Calculated properties

Task: estimate the TASK result for rock-salt lithium chloride (Fm-3m, No. 225).
Answer: hole mass (harmonic mean over directions) 1.239 m_e

Experiment gives CdS (P63mc) at ambient pressure a hole mass of 0.8 m_e (300 K).
Task: estimate the TASK result for hexagonal cadmium monosulfide (under 4 GPa pressure).
Answer: hole mass (harmonic mean over directions) 0.469 m_e

Task: estimate the r2SCAN+D4 result for sylvite (muriate of potash).
Answer: hole mass (harmonic mean over directions) 1.700 m_e

Q: What does PBE+SOC give for ZnBa2N2 (I4/mmm, No. 139)?
A: The hole mass (harmonic mean over directions) is 0.646 m_e.